Task: estimate the WC result for monoclinic Sr2Au4ZnAgAl4 in C2/m.
Answer: average volume per atom 21 Å^3/atom

Q: What does DFT (r2SCAN) give for rhombohedral In4GaN2Sb3 in R3m?
A: The average volume per atom is 25 Å^3/atom.

In the lab, SiC (3C, F-43m) at ambient pressure shows a smallest direct gap of 6.0 eV (298 K).
Q: What does r2SCAN0 give for SiC in P-6m2 (at 2 GPa)?
A: The calculated minimum vertical band gap is 3.573 eV.

Task: estimate the AK13 result for rhombohedral KAsTe2 in R3m.
Answer: calculated minimum vertical band gap 1.750 eV